Calculated properties

PBEsol on HSE06 geometries predicts that Ge on Si's site next to Mg on Si's site in β-Si3N4 (space group P63/m) (charge -1, spin 1/2, about Cs symmetry, nucleus: N with 1 Si at 1.73 Å, 1 Ge at 1.82 Å and 1 Mg at 2.00 Å, with the most spin) (remark: the sign means little, as η is near 1) has a quadrupole coupling eQVzz/h of ¹⁴N of 3.06 MHz.

r²SCAN on HSE06 geometries gives O on N's site next to a vacancy of N in BN (space group F-43m) (charge +1, spin 1/2, about Cs symmetry, nucleus: N with 4 B at 1.54 to 1.56 Å, 2.54 Å from the atom with the most spin, mean of 2 alike) (remark: this charge is never the stable one; the sign means little, as η is near 1) a quadrupole coupling eQVzz/h of ¹⁴N of -0.24 MHz.

r²SCAN on HSE06 geometries predicts that Co on Si's site in Si2N2O (space group Cmc21) (charge -1, spin 2, about C1 symmetry, nucleus: N with 2 Si at 1.68 Å and 1 Co at 1.88 Å, 1.88 Å from the atom with the most spin) has a quadrupole coupling eQVzz/h of ¹⁴N of -0.67 MHz and a net spin on the atom (in its Voronoi cell) of 0.229 electrons.

r²SCAN on HSE06 geometries predicts that N on O's site next to Ta on Hf's site in HfO2 (space group Pca21) (charge +1, spin 1/2, on the O site with 3 Hf at a mean 2.10 Å, about C1 symmetry, nucleus: N with 1 Ta at 2.00 Å and 2 Hf at 2.25 to 2.26 Å, part of the defect and with the most spin) (remark: the electron may be partly the host's own) has a quadrupole coupling eQVzz/h of ¹⁴N of 5.46 MHz and a net spin on the atom (in its Voronoi cell) of 0.807 electrons.

r²SCAN on HSE06 geometries predicts that a pair made of Ge substituting for Al and Zn substituting for Al (GeAl–ZnAl) in wurtzite aluminium nitride (charge -1, spin 1/2, about C1 symmetry, nucleus: N with 3 Al at 1.87 to 1.89 Å and 1 Ge at 1.99 Å, 1.99 Å from the atom with the most spin) (remark: this charge is never the stable one) has a quadrupole coupling eQVzz/h of ¹⁴N of 1.43 MHz and a net spin on the atom (in its Voronoi cell) of 0.150 electrons.

r²SCAN on HSE06 geometries predicts that Cd on Ga's site next to interstitial Li in wurtzite GaN (space group P63mc) (charge +1, spin 1/2, about Cs symmetry, nucleus: N with 4 Ga at 1.94 to 1.95 Å, 2.98 Å from the atom with the most spin, mean of 2 alike) has a quadrupole coupling eQVzz/h of ¹⁴N of 0.30 MHz and a net spin on the atom (in its Voronoi cell) of 0.053 electrons.